compound	space group	theory	result	experiment
Ba2CaS2I2	I4/mmm	r²SCAN+rVV10	valence-band separation Ev1 − Ev2 0.00 eV	-
Ni3IrPt4 intermetallic	I4/mmm	r2SCAN	enthalpy of formation -0.06 eV/atom	-
sodium plutonium tin bromide NaPuSnBr6	P-31c	HSE06	theoretical Eg 2.78 eV	-
manganese iron telluride MnFe2Te3	P2_1/m	r²SCAN+rVV10	average Bader volume of Mn 12.9 Å³; average Bader volume of Fe 13.5 Å³; average Bader volume of Te 36.2 Å³	-
C11H9ClN2	P-1	r²SCAN+rVV10	density of states effective mass for electrons 3.0 mₑ; Nc at 300 K 1.3e+20 cm^-3; energy of the next conduction band above the lowest one 0.05 eV; hole eff. mass 4.3 mₑ; mdh* 4.8 mₑ; effective density of states at the valence band edge at 300 K 2.7e+20 cm^-3	-
CH8N4O4S	P-1	r²SCAN+rVV10	Bader partial charge averaged over C sites 1.82 e; Bader partial charge averaged over H sites 0.52 e; Bader partial charge averaged over O sites -1.42 e; Bader partial charge averaged over N sites -1.10 e; Bader partial charge averaged over S sites 4.05 e	-
Ag3InAl intermetallic	P2_1/c	r2SCAN	N(EF) 0.29 per eV per atom	-
MgPt6Zn5	Immm	r2SCAN	Fermi-level DOS projected onto Pt 5d orbitals (per eV per Pt atom) 0.18; Fermi-level DOS projected onto Zn 3d orbitals (per eV per Zn atom) 0.008	-
(NH4)3Zr2(SO4)F9·2H2O	C2/m	HSE06	theoretical minimum direct energy gap 6.34 eV; theoretical band gap with SOC 6.33 eV	-
bismuth nickel tin oxide Bi2NiSnO6	P2_1/c	HSE06	theoretical minimum direct energy gap 3.92 eV; theoretical band gap with SOC 3.50 eV	-
SrMg3SiN4	I4_1/a	HSE06	theoretical Eg 3.76 eV	optical gap = 3.9 eV (tetragonal, UCr4C4-type)
MgCoSi	P4/nmm	r2SCAN	C11 215 GPa; C12 73.4 GPa; C13 65.7 GPa; C33 177 GPa; C44 52.0 GPa; C66 104 GPa	-